Calculated properties

the surface reaction Si2H6* → SiH3SiH2* + H* on silicon-terminated NiSi2(111) precovered with 1.7 PF3/nm² (simulation cell of 1.15 nm² in the surface plane) was studied in RPBE//rev-vdW-DF2 (remark: not checked against measurements; an adsorbed state may be short-lived), where its reaction energy (each species adsorbed separately) equals -0.78 eV. The reaction O-H* + O-VCl3* → (O)2VCl2* + HCl (later ligand exchange; following O-H* + VCl4 → O-VCl3* + HCl; the grafted V is bonded to one O and one OH of the surface) on OH-covered a-SiO2 with 4.1 OH nm⁻² (1.45 nm² slab cell) was studied in RPBE//r2SCAN+rVV10 (remark: not checked against measurements; one patch of a glass that a learned potential made), where its reaction energy (to the separated products) equals 0.16 eV, its reaction energy (to the adsorbed products, before desorption) equals 0.29 eV and its desorption energy of the gaseous product equals -0.14 eV. The reaction Si-O + NH3 → Si-NH2 + H-O of one molecule with one Si-O bond in amorphous CaMgSi2O6 (mean over 3 typical bonds) was studied in r2SCAN on r2SCAN+rVV10 geometries (remark: the same calculation in r2SCAN+rVV10 missed its lab check on reaction energies; a learned potential made the glass; the search is unsure in glasses with a metal; at some sites it includes a lasting rearrangement of the glass), where its reaction energy (from the free gas and the empty glass, negative if favourable) equals 1.36 eV. Within r2SCAN+rVV10//rev-vdW-DF2, the reaction Rh(Cp)* → Rh* + (Cp)* on Rh(100) (remark: this method puts whole depositions too far uphill) is found to have a reaction energy (each species adsorbed separately) of -0.52 eV. the surface reaction cyclo[C(CH3)(SiI2)CHCHCHCH]* -> cyclo[C(CH3)(SiI)CHCHCHCH]* + I* on Si-terminated ZrSi2(021) (cell setting with c < a < b) was studied in r2SCAN+rVV10//rev-vdW-DF2 (remark: not checked against measurements), where its reaction energy (each species adsorbed separately) equals -1.24 eV. Within rev-vdW-DF2 on r2SCAN+rVV10 geometries, the reaction In-O + H2 → In-H + H-O of one molecule with one In-O bond in non-crystalline InGaZnO4 (lowest obtained in a survey of bonds of the same type) (remark: the same calculation in r2SCAN+rVV10 missed its lab check on reaction energies; a learned potential made the glass; the search is unsure in glasses with a metal; reducing the cations instead may be far more favourable; may be too high, as the bonds picked for it gave no value; includes a lasting rearrangement of the glass) is found to have a reaction energy (from the free gas and the empty glass, negative if favourable) of 0.00 eV. Within rev-vdW-DF2, the reaction CH3CH2C* → CH3CHC* + H* on Al-terminated D023-ZrAl3(110) (remark: not checked against measurements) is found to have a reaction energy (each species adsorbed separately) of 0.04 eV. the dissociation of adsorbed CH3CH into adsorbed CH2CH and H on Si/Ti-terminated C54 TiSi2(131) (a < b < c setting) was studied in optB88-vdW//rev-vdW-DF2 (remark: not checked against measurements), where its reaction energy (each species adsorbed separately) equals 0.23 eV. the reaction Pt(CH3)3(Cp)* → Pt(CH3)2(Cp)* + CH3* on Pt(111) was studied in optB88-vdW//rev-vdW-DF2 (remark: this method puts whole depositions too far uphill; an adsorbate's ring lies on the surface, and has nearly left its metal), where its reaction energy (each species adsorbed separately) equals -2.16 eV. Within PBE0-D3(BJ) on r2SCAN+rVV10 geometries, the reaction Al-O + NH3 → Al-NH2 + H-O of one molecule with one Al-O bond in non-crystalline Al3O3N (at one 1.78 Å bond picked for a low transition state and for a low product, with the attacked Al bonded to 4 O and 1 N, and the leaving O to 3 Al at angles of 131° and 134° to the bond) (remark: the same calculation in r2SCAN+rVV10 missed its lab check on reaction energies; a learned potential made the glass; other bonds change too; the search is unsure in glasses with a metal; the attacked bond doesn't fully break) is found to have a reaction energy (from the free gas and the empty glass, negative if favourable) of -0.13 eV. Within rev-vdW-DF2, H2O* + I* → HI* + OH* on Mo(110) predosed to 6.2 I per nm² (simulation cell of 1.12 nm² in the surface plane) (remark: not checked against measurements) is found to have a reaction energy (each species adsorbed separately) of 1.01 eV. The reaction Co(C5H5)(CO)* → Co(C5H5)* + CO* (further dissociation; following CoCp(CO)2 → Co(C5H5)(CO)* + CO*; the grafted Co is bonded to three Al of the surface) on Al(111) surface, no adsorbates or surface termination groups (1.10 nm² slab cell) was studied in r2SCAN+rVV10 (remark: not checked against measurements), where its reaction energy equals 0.42 eV and its reaction energy (to the product, at the best site found) equals 0.17 eV. Within rev-vdW-DF2, *Mo(NH2)(PF3)3 → *Mo(PF3)3 + *NH2 on β-Mo2N(001) (Mo/N-terminated) (remark: this method puts whole depositions too far uphill) is found to have a reaction energy (each species adsorbed separately) of 0.65 eV. Within r2SCAN+rVV10//rev-vdW-DF2, the formation of Al(CH3CH(CH2)CH3)* and Cl* from Al(CH3CH(CH2)CH3)Cl* on the Al-terminated (10-11) facet of Ni2Al3 (remark: this method puts whole depositions too far uphill) is found to have a reaction energy (each species adsorbed separately) of -0.50 eV. The reaction O-H* + AlBr3 → O-AlBr2* + HBr (first ligand exchange) on hydroxylated α-Al2O3(0001), with 15.3 bridging OH per nm² (1.37 nm² cell) was studied in ωB97M-V//r2SCAN+rVV10 (remark: not checked against measurements), where its reaction energy (from the separated reactants to the separated products, at the best site found) equals -1.93 eV. Within RPBE//rev-vdW-DF2, the surface reaction SiH3Cl* → SiH2Cl* + H* on silicon-terminated NbSi2(10-12) precovered with 7.8 CH3/nm² (simulation cell of 1.53 nm² in the surface plane) (remark: not checked against measurements; the surface itself rearranges; the layer rearranges into a higher form than its reference, and a lower one may exist; may include a further rebuilding of the surface) is found to have a reaction energy (each species adsorbed separately) of -0.50 eV. The reaction B-N + HBr → B-Br + H-N of one molecule with one B-N bond in Si₂₈B₂₄N₅₄C₈H₁₀ model of amorphous SiBCN with 8 at.% hydrogen (at one 1.43 Å bond picked as typical, with the attacked B bonded to 2 N and 1 C, and the leaving N to 2 B and 1 Si at angles of 107° and 120° to the bond) was studied in r2SCAN+rVV10 (remark: this method missed its lab check on reaction energies; the glass is a bond-switching model; other bonds change too; this glass's gap and easiest reactions may be those of defects; the attacked bond doesn't fully break), where its reaction energy (from the free gas and the empty glass, negative if favourable) equals 1.03 eV. the reaction Ir(PF3)* → Ir* + PF3* on Si-terminated IrSi(011) (axes b < a < c) precovered with 10.2 P per nm² (simulation cell of 1.57 nm² in the surface plane) was studied in rev-vdW-DF2 (remark: this method puts whole depositions too far uphill; the surface itself rearranges; the layer rearranges into a higher form than its reference, and a lower one may exist; an adsorbed state may be short-lived), where its reaction energy (each species adsorbed separately) equals 1.26 eV. The reaction Ti-O + NH3 → Ti-NH2 + H-O of one molecule with one Ti-O bond in non-crystalline SrTiO3 (avg. over 3 typical bond sites) was studied in r2SCAN on r2SCAN+rVV10 geometries (remark: the same calculation in r2SCAN+rVV10 missed its lab check on reaction energies; a learned potential made the glass; the search is unsure in glasses with a metal; at some sites the attacked bond doesn't fully break), where its reaction energy (from the free gas and the empty glass, negative if favourable) equals 1.51 eV. Within rev-vdW-DF2, the reaction Mo(N(CH3)2)3* → Mo(N(CH3)2)2* + N(CH3)2* on Mo/Si-terminated tetragonal MoSi2(110) (remark: this method puts whole depositions too far uphill) is found to have a reaction energy (each species adsorbed separately) of 0.12 eV. Within ωB97M-V//r2SCAN+rVV10, the ligand transfer F* + TiCl4 → Cl* + TiFCl3, which hands Cl to a top Sc atom (originally bonded to 5 F; already with 1 Cl in place of as many F) on ScF3(100) (5-fold-coordinated site) (lateral cell area of 1.62 nm²) (remark: not checked against measurements; other bonds change too) is found to have a reaction energy (from the separated reactants to the separated products) of -0.02 eV. Within r2SCAN+rVV10//rev-vdW-DF2, the reaction acac* → CH3C(O)CC(CH3)O* + H* on Co/Si-terminated CoSi2(110) (acac: acetylacetonate) (remark: not checked against measurements; the surface itself rearranges) is found to have a reaction energy (each species adsorbed separately) of 0.15 eV. the reaction Al(acac)* → Al* + acac* on Al/Cu-terminated η2-CuAl(001) (axes b < c < a) (acac: acetylacetonate) was studied in RPBE//rev-vdW-DF2 (remark: this method puts whole depositions too far uphill), where its reaction energy (each species adsorbed separately) equals -0.03 eV. adsorbed MoBr4 reacting with adsorbed Si to give adsorbed MoBr3 plus adsorbed SiBr on the Si-terminated (110) surface of Mo3Si precovered with 17.7 Si per nm² (simulation cell of 1.35 nm² in the surface plane) was studied in r2SCAN+rVV10//rev-vdW-DF2 (remark: this method puts whole depositions too far uphill; the surface itself rearranges; an adsorbed state may be short-lived; the search may have missed a lower arrangement of the layer), where its reaction energy (each species adsorbed separately) equals -1.66 eV.